Computed values

Boltzmann equation in r2SCAN run on triclinic ScAu3O6 (P-1), temperature: 300 finished: Tr(κL)/3 at 300 K from DFT (r2SCAN) and the Boltzmann transport equation = 10.33 W/(m·K), lattice thermal conductivity along the least conductive direction at 300 K (BTE, r2SCAN) = 4.37 W/(m·K), max-to-min anisotropy ratio of the phonon thermal conductivity at 300 K from r²SCAN BTE calculations = 3.53, ⟨Γ/ω⟩ (phonon BTE, r2SCAN, 300 K) = 1.42 %, proportion of κL due to wave-like phonon tunnelling at 300 K (Boltzmann equation, r2SCAN) = 2.21 %
r2SCAN run on 2H-CoBaO3 (P6_3/mmc) (remark: the magnetic order is undecided) finished: net spin moment = 0.20 Bohr magnetons per atom
r2SCAN run on rhombohedral Al2Pt5O4 (R-3m) finished: net spin moment = 0.00 Bohr magnetons per atom
r2SCAN+rVV10 run on Pd6TeO8 (Fm-3m) finished: B0 = 163 GPa
r2SCAN+rVV10 run on tetragonal Zn3GeP2Se2 (I-42d) finished: volume per atom = 21.0 A^3/atom
r2SCAN run on hexagonal Sc4SiB4S(0001) surface (P-6m2) finished: electron work function = 5.28 eV
r2SCAN run on TiNbB4 (Cmcm) finished: formation energy = -0.96 eV per atom
r2SCAN+rVV10 run on orthorhombic Bi2O3 (Iba2) finished: formation energy = -1.33 eV per atom [observed: Bi2O3 (P21/c): formation enthalpy -138 kcal/mol (298 K)]
r2SCAN run on monoclinic MgRb2I4 (P2_1/m) finished: density = 3.57 g/cc, formation energy with respect to competing phases = -8 meV atom⁻¹, atomization energy per atom = 2.69 eV per atom
r2SCAN+U run on rhombohedral MnMgNa2F6 (R3) finished: shear modulus G = 33 GPa, elastic modulus = 87 GPa
r2SCAN+rVV10 run on trigonal GaSeCl(11-20) surface (P3m1) finished: specific surface energy = 0.46 J/m²
r2SCAN run on CuB6AsSe (Pmna), (010) surface finished: specific surface energy = 0.18 J/m²